1. HfSeTe, P-on-Se substitution in a sheet, under +2.4% of biaxial strain in its plane, 12.5% P: r2SCAN meta-GGA E_vac − EF 5.72 eV
2. CdSnAsP (Cc): r2SCAN meta-GGA theoretical density 5.204 g/cc, mean nearest-neighbor separation 2.562 Å, unit-cell edge length a 8.537 Å, unit-cell parameter b 8.539 Å, c-axis lattice parameter 7.262 Å, ∠(a, c) of the conventional cell 125.7 deg
3. TiSi (titanium monosilicide) (Cmmm), (010) surface plane, 10.5 Å film: WC E_vac − EF 3.69 eV
4. ordered MoS1.5Se0.5 (Cm), isolated sheet, 1 layer: rev-vdW-DF2 (remark: doubtful) electron affinity (EA) 4.09 eV
5. Hf2TiN3 (P-3m1), (10-10) surface plane, 10.8 Å film: DFT (PBE) DOS within ~0.2 eV of EF 0.367 states/eV per atom
6. CdSiAs2 (cadmium silicon diarsenide) (R3m), (11-20) surface plane, 4.1 Å film: PBE+D3(BJ) surface energy σ 0.39 J/m2
7. ordered CdSe0.5Te0.5 (R3m): DFT (PBE) calculated gap between the highest occupied and lowest unoccupied levels 0.170 eV
8. SiO2 (silicon(IV) oxide) (Cc), (010) surface plane, 4.4 Å film: DFT (PBE) VBM depth below vacuum 8.26 eV; vs experimental value: SiO2 (amorphous): ionisation energy 9.4 eV